First-principles data

crystal; symmetry; system; theory; remark; isotropic principal value of the elastic dipole (positive if it expands the crystal) (charge +2, Fermi level at the valence band top) [eV]
diamond cubic Si; Fd-3m; interstitial Mg, in the lowest form on its migration path; r²SCAN; this method missed its lab check; 8.5